Simulation summary

crystal; space group; method; net magnetic moment μ [Bohr magnetons per atom]
FeCrCaP₂; I4̄m2; r2SCAN; 0.0